Computed values

According to RPBE//rev-vdW-DF2, CH3C(CH)C(CH3)CHO* → CH3C(C)C(CH3)CHO* + H* on Ru(10-15) has an E_a from the adsorbed reactant of 0.06 eV.

According to rev-vdW-DF2, SiHCl3* → SiCl3* + H* on Mo(321) (remark: this method missed its lab check; the path may rise further; it probably has a faster way to split; only an estimate, as no saddle converged; further bonds break past the saddle) has an E_a from the adsorbed reactant of 0.16 eV and a saddle-point energy with respect to the gaseous reactant of -0.72 eV.